Calculated properties

When the (110) surface of Cu2HgGeS2Te2 (space group Fmm2) (8.7 Å film) is calculated with HSE06 (remark: doubtful: it includes the strain energy of another functional's geometry), the E<sub>surf</sub> is 0.5 J/m². We ran TM on Sr<sub>4</sub>Sb<sub>2</sub>O (space group I4mm) (remark: doubtful) and found that its cell volume per atom is 30 Å^3/atom. We ran GGA-PBEsol on the (001) surface of WZn<sub>2</sub>O<sub>4</sub> (space group C2/c) (4.3 Å thick film) (remark: doubtful: the cells may differ in a second way, such as a distortion that only some of them made, so their differences needn't come from the stated change) and found that its E<sub>surf</sub> is 0.8 J/m². We ran LDA on a Ge dopant on an Al site (next to 8 Al and 4 Ti) in Al<sub>5</sub>AgTi<sub>2</sub> (space group P4/mmm) (1/20 substitution) and found that its electronic density of states near the Fermi level (within about 0.4 eV) is 0.457 states/eV per atom. We ran HSE06 on the (100) surface of NbHf<sub>4</sub>C<sub>5</sub> (space group I4/m) (10.8 Å thick film) and found that its electronic density of states near the Fermi level (within about 0.2 eV) is 0.141 states/eV per atom. We ran PBEsol+DMFT on Pt<sub>4</sub>Rh (space group I4/m) and found that its max. long-lived d moment (PM state) is 0.285 μB, its largest instantaneous d-shell magnetic moment is 1.310 μB and its quasi-particle mass in units of the bare band mass is 1.096. We ran HSE06 on the (001) surface of Fe8Al2Si (space group C2/m) (5.3 Å film) and found that its calculated energy band gap is 0.0 eV. When a (010) film of Pd<sub>2</sub>Nb (~10 Å thick, outermost Pd replaced by Pt) is calculated with r²SCAN, the calculated energy band gap is 0.0 eV. We ran MS1 on ordered SnGe<sub>0.5</sub>Si<sub>1.5</sub>N<sub>4</sub> (space group Cc) and found that its cell volume per atom is 13 Å^3/atom. We ran r2SCAN+SOC on the (110) surface of RhPt (space group I41/amd) (6.8 Å film) and found that its E<sub>surf</sub> is 2.3 J/m². We ran PBE0 on ceria (CeO2) (space group Fm-3m) and found that its calculated largest eigenvalue gap in the neighborhood of the Fermi level is 4.336 eV and its calculated ε(lowest unoccupied) − ε(highest occupied) is 4.336 eV. Measurements on it find a band gap of 3.2 eV (cubic). We ran GGA-PBEsol on the (100) surface of CsTl2NbTe4 (space group I-42m) (12.3 Å film) and found that its E<sub>surf</sub> is 0.2 J/m². When the (100) surface of Ni<sub>2</sub>YSb<sub>2</sub> (space group P4/nmm) (4.4 Å thick film) is calculated with HSE06, the electronic density of states near the Fermi level (within about 0.2 eV) is 0.394 states/eV per atom. When Ge substituting for O in geikielite (MgTiO3) (space group R-3) (1 in 24) is calculated with MN15, the calculated ε(lowest unoccupied) − ε(highest occupied) is 3.428 eV. We ran TASK on Br substituting for Cl in Ba3Tb2O5Cl2 (space group I4/mmm) (1 in 4) and found that its total magnetization of the cell is 24 μB and its largest single-site spin moment (m<sub>max</sub>) is 5.827 μB. When the (100) surface of Be<sub>4</sub>B (space group P4/nmm) (6.7 Å thick film) is calculated with BEEF-vdW, the vacuum work function is 4.9 eV. When the (11-20) surface of NiPdF<sub>2</sub> (space group R-3m) (8.6 Å thick film) is calculated with HSE06 (remark: doubtful), the electron affinity χ is 4.5 eV. When a Ni dopant on a vanadium site in VTiZr<sub>2</sub>N<sub>4</sub> (space group R3m) (1/4 substitution) is calculated with GGA-PBEsol (remark: doubtful: the cells may differ in a second way, such as a distortion that only some of them made, so their differences needn't come from the stated change), the ΔE<sub>sub</sub> is 3.0 eV. We ran GGA-PBEsol on a Nb dopant on an In site in Ni3Sn-type InTi<sub>3</sub> (1/6 substitution) and found that its electronic density of states near the Fermi level (within about 0.4 eV) is 1.246 states/eV per atom. We ran HSE06 on Cu<sub>2</sub>LiNa<sub>2</sub>FrP<sub>2</sub> (space group C2/m) and found that its E<sub>form</sub> is -0.4 eV/atom. We ran HSE06+D3 on a sheet of Sc<sub>2</sub>Se<sub>3</sub> (space group P-3m1) (3-layer-thick film) and found that its calculated energy band gap is 2.2 eV. In experiments on bulk Sc2Se3 (Fddd), the band gap is 2.13 eV. We ran MS-PBEl on the (110) surface of BiHgBaRb (space group F-43m) (5.9 Å thick film) and found that its calculated energy band gap is 1.0 eV. We ran HSE06 on a (100) film of NiCo<sub>2</sub>W (~9 Å thick ({110} of the parent tetragonal lattice)) and found that its vacuum work function is 4.7 eV. We ran SOGGA11 on a neutral interstitial O atom in Sn<sub>3</sub>Y<sub>10</sub>As<sub>3</sub> (space group P-62m) (32-atom supercell, referenced to the pure elements) (remark: doubtful: it includes the strain energy of another functional's geometry) and found that its formation energy E<sub>f</sub> is -4.7 eV. We ran r²SCAN on the (110) surface of WVGeSi<sub>3</sub> (space group P4mm) (9.0 Å thick film) and found that its nearest-neighbor distance averaged over all atoms is 2.507 Å, its film thickness (nucleus to nucleus) is 7.261 Å and its shortest interatomic distance d<sub>min</sub> is 2.388 Å. When Mn5ZnGa4 (space group P4/mmm) is calculated with GGA-PBEsol, the min. optical phonon freq. at Γ (imag. as negative) is 66.64 1/cm. We ran GGA-PBEsol on a Re dopant on a Hf site in HfSiO<sub>4</sub> (space group I4<sub>1</sub>/amd) (1/8 substitution) (remark: doubtful) and found that its ΔE<sub>sub</sub> is 9.9 eV. We ran GGA-PBEsol on the (110) surface of Zn<sub>2</sub>AgPd (space group P4/mmm) (8.0 Å thick film) (remark: doubtful) and found that its electronic density of states near the Fermi level (within about 0.2 eV) is 0.336 states/eV per atom. When a neutral Se-on-Te antisite defect in a sheet of Hf<sub>3</sub>S<sub>2</sub>SeTe<sub>3</sub> (36-atom supercell, referenced to the pure elements) is calculated with SevenNet-0 (machine-learned potential), the formation energy E<sub>f</sub> is -0.9 eV. When ordered Ta<sub>0.75</sub>Nb<sub>0.25</sub>Pt<sub>3</sub> (space group Fmm2) is calculated with N12 (remark: doubtful: it includes the strain energy of another functional's geometry), the E<sub>form</sub> is -0.7 eV/atom. We ran v2-sregTM on a Mg dopant on a Mn site in Mn<sub>2</sub>VNb (space group P4/mmm) (25% Mg doping) and found that its electronic density of states near the Fermi level (within about 0.4 eV) is 0.710 states/eV per atom. We ran r²SCAN on a neutral Si-on-Ge antisite (site 1 of 3) in SnSi7C2Ge6 (space group Imm2) (32-atom cell) and found that its electronic density of states near the Fermi level (within about 0.4 eV) is 0.158 states/eV per atom.